When a 4H-SiC channel with an amorphous Ti0.6Hf0.4O2 dielectric is calculated with r2SCAN with hybrid band edges (remark: a learned potential made the glass; this method failed a lab check: barrier for electrons), the electron barrier is -0.0760 eV.
When cubic Ta (110)/rhombohedral LaAlO3 (10-14) is calculated with r2SCAN+rVV10 with HSE06 band edges (remark: this method failed a lab check: a barrier's change between two metals on one substrate), the electron barrier is 0.923 eV and the hole barrier is 4.32 eV.
We ran r2SCAN+rVV10 with HSE06 band edges on Pm-3n Nb3Sn(100) on P41212 SiO2(001) (remark: this method failed a lab check: a barrier's change between two metals on one substrate) and found that its electron barrier is 2.99 eV and its hole barrier is 4.56 eV.
When In (101)/TiO2 (101) (rutile structure) is calculated with r2SCAN+rVV10 with HSE06 band edges, the electron barrier is 0.334 eV.